DFT results

Within hybrid DFT (HSE06), EuMg2Ag4 in I4/mmm (remark: doubtful: it includes the strain energy of another functional's geometry) is found to have an E_f of -0.23 eV/atom.
GeTiO3 in P4mm (pressurized to 8 GPa) was studied in DFT-PBEsol (remark: doubtful), where its electron band mass equals 0.95 m_0.
LiTiIrSn in F-43m was studied in optPBE-vdW, where its min. optical phonon freq. at Γ (imag. as negative) equals 161.8 cm^-1.
Within DFT-PBEsol, InPbTeF in P4/nmm is found to have an E_f of -0.89 eV/atom.